Calculated properties

Crystal & Symmetry & Case & Method & Remark & Direct multiphonon capture cross-section at 300 K (hole capture at charge 0) [cm²] \\
\hline
monoclinic HfO$_2$ & P2$_1$/c, monoclinic & Te incorporated on the O sublattice, 3-fold Hf-coordinated O site, mean distance 2.08 Å, total magnetic moment 1 μB for q = +1 and 0 μB for q = 0 & r²SCAN + one-dimensional multiphonon theory with HSE06 coupling & it has rearranged away from the named sites; one charge is never the lowest (negative U); the host also self-traps holes; depends on where the coupling is taken; such values missed their lab check badly, and real capture can be far faster & 3.3e-19 \\